We ran r2SCAN on the (131) surface of Fe2Co3Si (Cmmm) and found that its surface formation energy is 2.4 J m⁻².